Simulation summary

When the aqueous cleavage of the Ge-Si bond of GeH2(SiH3)-SiH3 (a cluster model of SiGe) by HF (6 further explicit waters, etchant at 1 mol/L, direct path with no adduct) is calculated with ωB97M-V/SMD//B3LYP-D4 (remark: this method missed its lab check; ωB97M-V's barriers for Ge and SiGe are far above those from measured etch rates), the overall free-energy barrier ΔG‡ (25 °C, largest climb from the reactants or any earlier minimum) is 169.4 kJ mol⁻¹, the log10 of the Eyring rate constant per bond (s⁻¹) at 25 °C and 1 M etchant is -16.9 and the log10 of the dilute-limit bimolecular TST rate constant per bond in M⁻¹ s⁻¹ at 25 °C is -16.9.
We ran r²SCAN-D4/SMD//B3LYP-D4 on Si–C bond cleavage in the SiC or SiCO cluster model Si(OH)F₂-CH₂SiH₃ by H₃PO₄ in aqueous solution (3 further explicit waters, etchant at 1 mol/L, associative path) (remark: this method missed its lab check) and found that its overall free-energy barrier ΔG‡ (25 °C, largest climb from the reactants or any earlier minimum) is 145.2 kJ mol⁻¹ and its log10 of the Eyring rate constant per bond (s⁻¹) at 25 °C and 1 M etchant is -12.6.
We ran ωB97M-V/C-PCM//B3LYP-D4 on aqueous-phase Si–C scission by HF₂⁻ in the SiF₃-CH₂CH₂SiH₃ cluster model of SiC or SiCO (3 further explicit waters, etchant at 1 mol/L, associative path) (remark: this method missed its lab check; B3LYP-D4 and ωB97M-V disagree, so the saddle may be misplaced) and found that its overall free-energy barrier ΔG‡ (25 °C, largest climb from the reactants or any earlier minimum) is 111.9 kJ mol⁻¹ and its log10 of the Eyring rate constant per bond (s⁻¹) at 25 °C and 1 M etchant is -6.8.
When the reaction of H₃O⁺(aq) with the low-k SiOCH model cluster Si(CH₃)F₂-OSiH₃ that hydrolyzes the Si–O bond (3 further explicit waters, etchant at 1 mol/L, a second alternative to the lowest path found, associative path) is calculated with DLPNO-CCSD(T)/CBS//B3LYP-D4 plus ωB97M-V/SMD solvation (remark: this method missed its lab check; probably too high, as the hydronium must stay beside the bond), the overall free-energy barrier ΔG‡ (25 °C, largest climb from the reactants or any earlier minimum) is 110.6 kJ mol⁻¹.
When the cleavage of the Ge-H bond of Ge(SiH₃)₃-H (a cluster model of SiGe) by OH⁻ with N(CH₃)₄⁺ in aqueous solution (3 further explicit waters, etchant at 1 mol/L, its parts already together, direct path with no adduct) is calculated with PBE0-D3(BJ)/SMD//B3LYP-D4 (remark: this method missed its lab check; rough, as its top isn't a saddle; ωB97M-V's barriers for Ge and SiGe are far above those from measured etch rates), the overall free-energy barrier ΔG‡ (25 °C, largest climb from the reactants or any earlier minimum) is 121.8 kJ mol⁻¹ and the decadic logarithm of the Eyring–Polanyi rate per bond in s⁻¹ at 25 °C with the pre-formed etchant complex at 1 mol dm⁻³ is -8.5.
When the reaction in which H₂O₂ oxidizes the Si-Si bond of the silicon model cluster SiF₃-SiH₂OH in water (3 further explicit waters, etchant at 1 mol/L, multistep oxidation) is calculated with DLPNO-CCSD(T)/CBS//B3LYP-D4 plus ωB97M-V/SMD solvation (remark: this method missed its lab check), the overall free-energy barrier ΔG‡ (25 °C, largest climb from the reactants or any earlier minimum) is 51.8 kJ mol⁻¹ and the log10 of the Eyring rate constant per bond (s⁻¹) at 25 °C and 1 M etchant is 3.7.
When the oxidation of the Si–Ge bond in SiGe (modeled as a Si(GeH₃)₂(OH)-GeH₃ cluster) by H₂O₂ together with F⁻ in aqueous solution (3 further explicit waters, etchant at 1 mol/L, its parts already together, an alternative to the lowest path found, multistep oxidation) is calculated with r²SCAN-D4/SMD//B3LYP-D4 (remark: this method missed its lab check; rough, as a constrained structure stands in for a saddle; ωB97M-V's barriers for Ge and SiGe are far above those from measured etch rates), the overall free-energy barrier ΔG‡ (25 °C, largest climb from the reactants or any earlier minimum) is 51.6 kJ mol⁻¹.
When the aqueous cleavage of the Ge-O bond of Ge(OH)3-OSiH3 (a cluster model of SiGe's oxide) by H3PO4 (no further explicit waters, etchant at 1 mol/L, associative path) is calculated with LC-ωPBE-D3(BJ)/SMD//B3LYP-D4 (remark: this method missed its lab check), the overall free-energy barrier ΔG‡ (25 °C, largest climb from the reactants or any earlier minimum) is 45.1 kJ mol⁻¹ and the log10 of the Eyring rate constant per bond (s⁻¹) at 25 °C and 1 M etchant is 4.9.